Calculated properties

[optB88-vdW//rev-vdW-DF2] the reaction AlH2(acac)* → AlH(acac)* + H* on Ru(0001), acac: acetylacetonate (remark: the same calculation in rev-vdW-DF2 missed its lab check): activation barrier from the adsorbed reactant = 0.08 eV, energy of the transition state relative to the gas-phase reactant = -3.26 eV
[transition-state theory on r²SCAN-D4//PBE0-D3(BJ)] gas-phase reaction SiCl3(OiPr) → SiHCl3 + Me2CO (remark: not checked against measurements): log10 of the high-pressure rate constant in s⁻¹ (200 °C) = -17.3, log10 of the high-pressure rate constant in s⁻¹ (300 °C) = -11.9, log10 of the high-pressure rate constant in s⁻¹ (400 °C) = -8.2
[DFT-r2SCAN] IGZO in P2/m, no. 10, interstitial beryllium atom, with its cations ordered, in the lowest form on its migration path (remark: a rival form or path lies close; not checked against measurements): lowest principal value of the elastic dipole (positive if it expands the crystal) (charge +2, Fermi level at the valence band top) = -2.0 eV, middle principal value of the elastic dipole (positive if it expands the crystal) (charge +2, Fermi level at the valence band top) = 4.1 eV, highest principal value of the elastic dipole (positive if it expands the crystal) (charge +2, Fermi level at the valence band top) = 24.1 eV
[HSE06 ΔSCF on r²SCAN geometries] alpha-alumina, complex formed by silicon incorporated on the aluminum sublattice and silicon incorporated on the aluminum sublattice, charge -2, atom: Si with 3 O at 1.89 Å, 1 Si at 2.17 Å and 1 Al at 2.45 Å, part of the defect (remark: such values missed their lab check; the frozen core may make Si's shifts 10 to 20% too large): core-level Si 2p binding-energy shift (relative to Si on Al's site at charge +1) = -5.19 eV
[ωB97X-D3(BJ)] gaseous Zn(SiH3), name: (silyl)zinc: Hirshfeld charge on the Zn atom = 0.14 e, Hirshfeld charge on the silyl ligand = -0.14 e, Hirshfeld spin population on the Zn atom = 0.70, Hirshfeld spin population on the silyl ligand = 0.29
[ωB97M-V//ωB97X-D3(BJ)] removal of one neutral fluorine atom from CrO₂F⁺ in vacuum to leave CrO₂⁺ (remark: not checked against measurements; the double hybrid and the other functionals disagree; unsure, as CCSD(T) disagrees): dissociation energy at 0 K = 3.45 eV
[PBEsol on r²SCAN+rVV10 geometries] ferroelectric o-phase (Pca21) ZrO₂ (001) layer between two grounded Nb (110) contacts, 8 cation planes thick, bcc Nb strained to fit the film, abrupt single-domain model, polarization counted from cubic fluorite (remark: the same calculation in HSE06 missed its lab check): electron barrier (interface that the polarization points away from) = 0.81 eV, electron barrier (interface that the polarization points toward) = 0.57 eV, hole barrier (interface that the polarization points away from) = 3.06 eV, hole barrier (interface that the polarization points toward) = 3.30 eV
[HSE06 on r²SCAN+rVV10 geometries] Pca2₁ HfO₂ with 6.25% Er on cation sites, compensated by vacancies on 1.56% of O sites, (001) film at -2% biaxial strain, one quasi-random Hf30Er2O63 cell (remark: not checked against measurements; 4f levels left out): calculated band gap (counting any defect levels) = 4.9 eV
[r²SCAN-D4//PBE0-D3(BJ)] gas-phase reaction ZrCl3(NHMe) → ZrHCl3 + HN=CH2 (remark: not checked against measurements; the saddle lies below the separated products): activation enthalpy at 298 K (one step) = 186.0 kJ/mol
[ωB97M-V//ωB97X-D3(BJ)] gas-phase ion-pair formation e⁻ + Cu(OtBu) → Cu⁻ + OtBu⁺ (rearranged) + e⁻ (remark: not checked against measurements): thermochemical threshold energy at 0 K = 7.38 eV
[DFT-r2SCAN] amorphous In-Ga-Zn-O (In:Ga:Zn = 4:2:3), O atom (bonded to 3 In; 3.61 Å from the defect) at an O vacancy (charge 0; the missing O was bonded to 3 In and 1 Zn; nearest metals In at 1.7 Å, In at 2.1 Å, Zn at 2.4 Å, In at 2.7 Å and Zn at 3.1 Å) (remark: such values missed their lab check; a learned potential made the glass; it may ionize in a larger cell): quadrupole coupling C_Q of ¹⁷O = 4.37 MHz, field-gradient asymmetry η = 0.59
[ωB97X-D3(BJ)] transition state of the gas-phase reaction CH3C(O)OH + Si(CH3)(OSiH3)3 → CH4 + Si(OSiH3)3(OC(O)(CH3)), singlet path; second reactant: a molecular model of a methyl; surface modeled: a low-k organosilicate: magnitude of the imaginary frequency = 1174 cm-1, total Hirshfeld charge on the first reactant's atoms = 0.07 e
[PBE0-D3(BJ)//ωB97X-D3(BJ)] e + Co(CO)₂(NO)(NH₃) → NH₃ + Co(CO)₂(NO)+ + 2e (dissociative ionization, gas phase) (remark: not checked against measurements): thermochemical threshold energy at 0 K = 8.54 eV
[DFT-r2SCAN] Cu₆TlS₄ in I4/mmm, no. 139, r2SCAN structure: ballistic conductance per area (across the (001) plane) = 0.0978 ×10¹⁵ S/m², ballistic conductance per area (across the (100) plane) = 0.264 ×10¹⁵ S/m², ballistic conductance per area (across the (110) plane) = 0.234 ×10¹⁵ S/m², ballistic conductance per area (across the (101) plane) = 0.261 ×10¹⁵ S/m², ballistic conductance per area (across the (111) plane) = 0.233 ×10¹⁵ S/m²
[r²SCAN+rVV10] one molecule of HF on a suspended single-layer h-BN nanosheet with a V6 pore (one hexagon removed) whose 6 edge atoms are each decorated with one H (remark: r2SCAN+rVV10 missed its lab check on the few such cases measured): energy relative to the free gas (at the transition state for passing through) = 0.46 eV, adsorption energy (in its physisorption well, negative if bound) = -0.300 eV, barrier to pass through the sheet from its physisorption well = 0.76 eV
[ωB97M-V//r²SCAN+rVV10] methylated a-SiO₂ slab modeling SiOCH, bearing 2.8 Si-CH₃ groups and 1.4 OH groups per nm², reaction Ru(chd)(CO)3 → Ru(chd)(CO)2* + CO (Ru(chd)(CO)3 = tricarbonyl(1,3-cyclohexadiene)ruthenium), 1.45 nm² cell (remark: r2SCAN+rVV10 missed its lab check on barriers; one patch of a glass that a learned potential made; the slab may have a lower form): activation barrier (from the adsorbed state) = 1.59 eV, transition-state energy (relative to the separated reactants) = 0.89 eV
[DD-PBE0] interstitial F in amorphous In-Ga oxide (In:Ga = 1:5), at a site where it rests at charge -1 as a fluoride ion, with F bonded to Ga at 1.96 Å, In at 2.23 Å, Fermi level at the conduction band minimum, against ½F2 (remark: a learned potential made the glass; not checked against measurements; one site in one model): formation energy (charge -1) = -3.82 eV
[HSE06-D3(BJ)//r²SCAN+rVV10] H-covered Ge(001)-2×1, reaction H* + H* → H2(g) (recombinative desorption) at the two atoms of one dimer (Ge-H and Ge-H), 2.56 nm² cell (remark: r2SCAN+rVV10 missed its lab check on barriers): activation barrier = 2.20 eV, reverse barrier (from the adsorbed products) = 0.88 eV
[HSE06 on r²SCAN geometries] amorphous Ga-Zn oxide (Ga:Zn = 1:1), Zn atom (neighbours O at 1.88, 1.94 and 1.95 Å; nearest metal Zn at 2.82 Å; 2.14 Å from the defect) at an O vacancy (charge +1; the missing O was bonded to 4 Zn; nearest metals Zn at 1.9 Å, Zn at 1.9 Å, Zn at 2.1 Å, Zn at 2.8 Å and Ga at 3.3 Å) (remark: not checked against measurements; a learned potential made the glass; the isotropic part lacks core polarization; this form is never the stable one in HSE06): isotropic ⁶⁷Zn hyperfine coupling = 19.0 MHz, principal ⁶⁷Zn hyperfine value (smallest in size) = 15.4 MHz, principal ⁶⁷Zn hyperfine value (middle in size) = 18.3 MHz, principal ⁶⁷Zn hyperfine value (largest in size) = 23.2 MHz
[DFT-PBEsol] BaPdSi in P213, r2SCAN structure: mean Fermi velocity = 4.37 ×10⁵ m/s
[harmonic transition-state theory on rev-vdW-DF2] reaction CO* → C* + O* on Ni/Si-terminated NiSi(111) precovered with 13.0 Si per nm², 1.16 nm² cell (remark: this method missed its lab check on clean surfaces' barriers; the surface itself rearranges): log10 of the forward rate constant in s⁻¹ (200 °C) = 6.5, log10 of the forward rate constant in s⁻¹ (300 °C) = 7.5, log10 of the forward rate constant in s⁻¹ (400 °C) = 8.2, log10 of the backward rate constant in s⁻¹ (300 °C, per site at unit coverages) = -4.4, log10 of the reaction probability per collision from the gas (300 °C) = -6.7
[HSE06 on r²SCAN geometries] amorphous In-Ga-Zn-O (In:Ga:Zn = 2:1:3), O atom (bonded to 1 In and 4 Zn; to 1 In and 3 Zn without the defect; 3.31 Å from the defect) at an O vacancy holding one H (charge -1; as H on metal; the missing O was bonded to 1 In and 2 Zn; nearest metals Zn at 1.9 Å, Zn at 2.2 Å, In at 2.4 Å, In at 2.8 Å and Zn at 3.1 Å) (remark: such values missed their lab check; a learned potential made the glass; it may ionize in a larger cell; metals trap two of the electrons, and in HSE06 such forms are almost never as stable as charge +1): quadrupole coupling C_Q of ¹⁷O = -1.93 MHz
[RPBE//r²SCAN+rVV10] clean copper (111) surface, inhibitor layer of aniline (bound by aniline → C6H6N* + ½ H2), 1.48 nm² cell (remark: r2SCAN+rVV10 missed its lab check on layers' densities and losses; the full layer is unfavourable at 200 °C and 100 Pa): reaction energy per added molecule (from 4.7 to 5.4 per nm²) = 3.17 eV, reaction energy per added molecule (from 5.4 to 6.1 per nm²) = 7.93 eV
[r²SCAN+rVV10] Br2 adsorbed on bare CoSi2(111), ending in a Si-Co-Si trilayer, coverage 0.91 per nm², reacted: split into 2 × Br (on Co and Si), 1 Br-Br bond opened: net Bader charge on the adsorbate's original atoms = -1.08 e, work function change on adsorption = -0.26 eV
[CCSD(T)//ωB97X-D3(BJ)] dissociative electron attachment to gas-phase NbO(NH₂) producing NbO⁻ and NH₂ (remark: not checked against measurements; some of this molecule's thresholds have a large triples correction): thermochemical threshold energy at 0 K = 2.37 eV
[ωB97M-V/SMD//B3LYP-D4] the aqueous reaction HF + Ge(SiH3)2(OSiH3)2 → GeF(SiH3)(OSiH3)2 + SiH4, undissociated molecules at 1 mol/L in pure water, no explicit solvent (remark: checked against only a few measurements; the continuum hydrates HF too weakly): Gibbs energy of reaction at 25 °C = -68.5 kJ/mol, electronic energy of reaction = -58.6 kJ/mol
[DFT-PBEsol] diamond cubic Si in Fd-3m, interstitial Zr, in the lowest form on its migration path (remark: the same calculation in r2SCAN missed its lab check): relaxation volume (charge +1, Fermi level at the valence band top) = 14.1 Å³, relaxation volume (charge +1, Fermi level at the conduction band bottom) = 11.0 Å³
[r²SCAN+rVV10] unsupported (-101) nanosheet comprising 8 cationic layers of m-ZrO₂ (P21/c), with 3 × (O replaced by NH) on each face per 35 Å² cell (remark: the same calculation in HSE06 missed its lab check; sensitive to the arrangement of H; the k-mesh can miss a band edge): ionisation energy (from the bulk band edge, mean of both faces) = 5.46 eV
[DFT-r2SCAN] amorphous In-Ga-Zn-O (In:Ga:Zn = 3:2:1), In atom (bonded to 5 O at 2.07 to 2.23 Å), defect-free, quenched sample 1 (remark: such values missed their lab check, which had only other elements; a learned potential made the glass; the sign means little, as η is near 1): quadrupole coupling C_Q of ¹¹⁵In = 244 MHz, field-gradient asymmetry η = 0.95
[transition-state theory on r²SCAN+rVV10 with PBEsol's prefactor] single Rh adatom at an Ni-substituted B-type step of Rh(111), with every second edge atom replaced by Ni (remark: this method missed its lab check on barriers; functionals disagree on its spin; the slab's magnetism may be an artefact; the added element's arrangement is assumed): rate per path of hopping on the terrace (25 °C) = 7.8e+08 s⁻¹, rate per path of hopping on the terrace (100 °C) = 3.9e+09 s⁻¹, rate per path of hopping on the terrace (250 °C) = 2.4e+10 s⁻¹, rate per path of hopping on the terrace (400 °C) = 6.6e+10 s⁻¹
[r²SCAN-D4//ωB97X-D3(BJ)] the gas-phase dissociative electron attachment e⁻ + SiFI3 → SiI3 + F⁻ (remark: not checked against measurements): thermochemical threshold energy at 0 K = 2.69 eV
[r²SCAN+rVV10] clean Si(001)-(2×1) surface, reaction NH3(g) → NH2* + H* (dissociative adsorption; NH2 goes to the Si atom and H to the Ge atom) at the two atoms of one dimer (bare Si and bare Ge), 2.36 nm² cell: length of the new N-Si bond in the product = 1.72 Å, length of the new H-Ge bond in the product = 1.54 Å